{"compound": "dried amorphous SiO2 with 1.4 × 10¹⁴ free OH/cm² and strained, exposed surface Si", "system": "bis(ethylbenzene)molybdenum adsorbed, 1.45 nm² cell", "method": "transition-state theory on optB88-vdW//r2SCAN+rVV10", "remark": "not checked against measurements; one patch of a glass that a learned potential made; the slab has a lower form", "Arrhenius Ea for molecular desorption at 250 °C [eV]": 1.20, "log10(k_des/s⁻¹) for molecular desorption at 150 °C": 4.7, "log10(k_des/s⁻¹) for molecular desorption at 250 °C": 7.5, "log10(k_des/s⁻¹) for molecular desorption at 350 °C": 9.3, "log10(k_des/s⁻¹) for molecular desorption at 450 °C": 10.6}